First-principles data

| Formula | Space group | System | Functional | Remark | Result |
|---|---|---|---|---|---|
| Si3N4 (silicon nitride) | P31c, no. 159 | α-Si3N4-type, shear system (11-20)[0001], remaining stresses relaxed to zero | PBEsol | the indices depend on the axes' setting, which may be turned 180° about c from the usual one | Cauchy shear stress τ under 21% shear deformation 23.8 GPa; Cauchy shear stress τ under 24.5% shear deformation 26.6 GPa; Cauchy shear stress τ under 28% shear deformation 28.1 GPa; Cauchy shear stress τ under 28.9% shear deformation 28.0 GPa; Cauchy shear stress τ under 29.8% shear deformation 25.1 GPa; Cauchy shear stress τ under 31.5% shear deformation 23.8 GPa |
| β-Ga2O3 | C2/m | Ca on Ga's site next to interstitial Li, charge +1, spin 1/2, on the Ga site with 6 O at a mean 2.00 Å, about C1 symmetry, nucleus: O with 3 Ga at 1.86 to 1.95 Å, 2.77 Å from the atom with the most spin | r2SCAN on HSE06 geometries | - | ¹⁷O CQ 6.26 MHz; net unpaired spin inside the atomic Voronoi polyhedron 0.055 electrons |